YSc2In2N5 in Imm2, C-on-N substitution (C(N)) (site 1 of 5), on 1 of 15 sublattice sites | r2SCAN meta-GGA | total spin magnetic moment of the cell 1 μB | largest local magnetic moment (spin contribution) 0.479 μB
Al4N3P in Pm, Si substituting for N (site 1 of 3), under +1.5% of biaxial strain in the (001) plane (on the ordered crystal's own axes), 1 in 12 | PBE+D3(BJ) (remark: doubtful: the moment doesn't fit the electron count, so bands are partly filled on this k-mesh) | total spin magnetic moment of the cell 0.601 μB | largest local magnetic moment (spin contribution) 0.152 μB
ZrSe2 in P21/c, Nb substituting for Zr, 25% Nb | r2SCANh | total spin magnetic moment of the cell 1 μB | largest local magnetic moment (spin contribution) 0.904 μB
aluminum trichloride in C2/m, neutral missing Cl atom (V(Cl)) (site 2 of 2), 32-atom simulation cell, +2.4% equibiaxial strain parallel to (001) | r2SCAN+rVV10 | total spin magnetic moment of the cell 1 μB | largest local magnetic moment (spin contribution) 0.093 μB
potassium tetrafluoroaurate(III) in I4/mcm, neutral F interstitial (F(i)), 24-site supercell | PBE+D3(BJ) | total spin magnetic moment of the cell 1 μB | largest local magnetic moment (spin contribution) 0.376 μB
AlBN2 in P3m1, neutral missing B atom (V(B)) (site 2 of 2), biaxial ε∥ = -2%, (0001) plane in the ordered lattice's basis, cell size 32 atoms | r2SCAN meta-GGA | total spin magnetic moment of the cell 1 μB | largest local magnetic moment (spin contribution) 0.322 μB
Mo4SeS3Te4, Ta-on-Mo substitution (Ta(Mo)) (next to 2 S, 1 Se and 3 Te) in a sheet, on 1 of 16 sublattice sites | DFT-LDA (remark: doubtful: the moment doesn't fit the electron count, so bands are partly filled on this k-mesh) | total spin magnetic moment of the cell 0.876 μB | largest local magnetic moment (spin contribution) 0.091 μB
ordered In0.25Ga0.75S in P3m1, As-on-S substitution (As(S)) (site 1 of 4), on 1 of 16 sublattice sites | PBE+D3(BJ) (remark: doubtful: the moment doesn't fit the electron count, so bands are partly filled on this k-mesh) | total spin magnetic moment of the cell 0.859 μB | largest local magnetic moment (spin contribution) 0.252 μB